DFT results

| compound | symmetry | case | functional | remark | result | expt. |
|---|---|---|---|---|---|---|
| PdY<sub>2</sub>Si | Amm2, No. 38 | - | rev-vdW-DF2 | - | density of states within about 0.2 eV of the Fermi level 0.543 states/eV per atom; mean Fermi velocity 3.147 10⁵ m/s | - |
| Hg<sub>3</sub>Cd<sub>2</sub>Te<sub>5</sub> | R3m, No. 160 | biaxially strained by -1% in the (0001) plane | Stillinger-Weber (force field) | - | volume 33.4 Å³ per atom | - |
| RbHS | Cmcm | at 1.5 GPa | M06-SX | - | computed smallest direct gap 4.398 eV | - |
| Pt<sub>2</sub>P<sub>3</sub>N | P2<sub>1</sub>, No. 4 | - | hybrid DFT (HSE06) | - | computed band gap 0.81 eV | - |
| MgBiS2Br | C2/m | - | r2SCAN+D3(BJ)-ATM | - | hole mass (harmonic mean over directions) 1.442 m_e | - |
| Sn<sub>2</sub>NaAgBr<sub>6</sub> | R3, No. 146 | - | PBEsol+D3(BJ) | - | computed smallest direct gap 2.692 eV | - |
| MgY4Zn2Al | R-3m | - | HISS | - | computed band gap 0.00 eV | - |
| Rb₂KInIBr₃ | Pm | - | DFT-PBEsol | doubtful | mean electron effective mass 0.56 electron masses | - |
| BiZnMgK<sub>3</sub>O<sub>6</sub> | C2, No. 5 | - | DFT (LDA) | - | computed smallest direct gap 1.667 eV | - |
| Ta<sub>2</sub>HfS<sub>4</sub>Se<sub>2</sub> | P-3m1, No. 164 | - | DFT (r2SCAN) | - | density of states within about 0.2 eV of the Fermi level 0.462 states/eV per atom | - |
| 1T-tantalum diselenide | - | uniaxially strained by -2% along [1-100] | rev-vdW-DF2 | - | lowest optical phonon at the zone centre (negative if imaginary) 147.5 cm⁻¹ | - |
| SrZnIn2Sn | I4mm | - | DFT (r2SCAN) | - | computed band gap 0.00 eV | - |
| Sn<sub>3</sub>ZrS<sub>7</sub>Se | P3m1, No. 156 | - | vdW-DF3-opt1 | - | formation energy -0.80 eV per atom | - |
| silver indium telluride | P-4m2, No. 115 | - | DFT (r2SCAN) | - | lowest optical phonon at the zone centre (negative if imaginary) 29.70 cm⁻¹; mean lattice thermal conductivity at 300 K 2.459 W/(m K); mean lattice thermal conductivity at 300 K with a single isotope of each element 2.469 W/(m K) | AgInTe2 (chalcopyrite, I-42d): thermal conductivity = 0.8 W/(m K) (polycrystal, total thermal conductivity) |
| Sn<sub>2</sub>GaIn | P4/mmm, No. 123 | - | optPBE-vdW | - | formation energy 0.04 eV per atom | - |
| Pb<sub>2</sub>RbCsF<sub>6</sub> | Pm, No. 6 | - | G0W0+BSE | - | binding energy of the lowest direct exciton 1.353 eV; energy of the lowest bright exciton 5.251 eV; refractive index at 589 nm with excitons 1.613 | - |